Compound  Space group  Method  Result  experiment
TaNb2Au6  R-3m  HSE06  near-Fermi-level density of states (DOS, window half-width ≈ 0.2 eV) 0.215 states/eV per atom  -
Ta2Al  Cmcm  r2SCAN+D3(BJ)  calculated band gap 0.00 eV  Ta2Al (P42/mnm): band gap = 0 eV (metallic, no gap)